DFT results

[DFT (r2SCAN)] YScMnNiIr (space group P21/c), spin-restricted: calculated density = 8.40 g/cm3, atomisation energy per atom = 4.93 eV per atom, DOS at the Fermi level = 1.07 per eV per atom
[DFT (r2SCAN)] (112)-oriented intermetallic NbV4CrAu2 surface (space group P-4m2): surface energy = 2.18 J/m^2
[r2SCAN+rVV10] InZrSbO6 (space group P321): net magnetization = 0.00 μB/atom
[DFT (r2SCAN)] tantalum boride Ta3B (space group R-3c), (10-11) surface plane: surface energy = 2.76 J/m^2
[DFT (r2SCAN)] intermetallic ErNi2Al5 (space group Immm) (remark: 4f moments left out): net magnetization = 0.00 μB/atom
[r2SCAN+U] indium aluminum titanium oxide InAl2TiO6 (space group R-3): calculated density = 4.36 g/cm3, signed distance to the hull of all other phases (positive above) = 57 meV/atom
[r2SCAN+rVV10] AgHg2GaTe4 (space group I-42m): net magnetization = 0.00 μB/atom
[r2SCAN+rVV10] bismuth ruthenium oxide BiRu2O5 (space group Pnma): average volume per atom = 11.5 Å^3/atom
[DFT (r2SCAN)] copper nickel oxide CuNiO3 (space group R-3), (01-12) surface plane: WF = 6.10 eV
[DFT (r2SCAN)] titanium technetium oxide TiTcO4 (space group P21/c): calculated density = 5.40 g/cm3, signed distance to the hull of all other phases (positive above) = 6 meV/atom, atomisation energy per atom = 6.21 eV per atom
[DFT (r2SCAN)] copper silicide Cu4Si3 (space group Amm2): calculated bandgap energy = 0.00 eV
[DFT (r2SCAN)] Sr3Y2Si3 (space group P4/mbm): formation energy per atom = -0.56 eV per atom
[r2SCAN+rVV10] RhSbTeO6 (space group P21): calculated density = 6.89 g/cm3, signed distance to the hull of all other phases (positive above) = 32 meV/atom, atomisation energy per atom = 4.39 eV per atom
[DFT (r2SCAN)] ZnAlGeN3 (space group P21): signed distance to the hull of all other phases (positive above) = 17 meV/atom, atomisation energy per atom = 4.64 eV per atom
[DFT (r2SCAN)] strontium molybdenum oxide SrMo2O5 (space group Cm): calculated density = 6.23 g/cm3, signed distance to the hull of all other phases (positive above) = 106 meV/atom, atomisation energy per atom = 5.81 eV per atom, DOS at the Fermi level = 0.18 per eV per atom
[DFT (r2SCAN)] intermetallic Cr3Ni3Pd (space group Imm2): calculated density = 8.42 g/cm3, signed distance to the hull of all other phases (positive above) = 50 meV/atom, atomisation energy per atom = 4.07 eV per atom, DOS at the Fermi level = 1.04 per eV per atom
[DFT (r2SCAN)] intermetallic Mn2Pd (space group Immm): average volume per atom = 14.7 Å^3/atom
[r2SCAN+rVV10] Cu5Te2F (space group P1): formation energy per atom = -0.35 eV per atom
[DFT (r2SCAN)] hafnium iron silicide HfFeSi3 (space group P63/mmc): net magnetization = 0.00 μB/atom
[r2SCAN+D4] tungsten sulfide W26S53 (space group P1): average volume per atom = 19.1 Å^3/atom
[r2SCAN+rVV10] CdGaTe2I (space group Cm): formation energy per atom = -0.49 eV per atom
[DFT (r2SCAN)] strontium tin oxide Sr3SnO4 (space group P4/mmm): formation energy per atom = -2.44 eV per atom
[DFT (r2SCAN)] (111)-oriented Cs2SbBr6 surface (space group Fm-3m): WF = 5.42 eV
[r2SCAN+rVV10] Mg3O2Se (space group P4/mmm): calculated density = 3.70 g/cm3, signed distance to the hull of all other phases (positive above) = 67 meV/atom, atomisation energy per atom = 4.75 eV per atom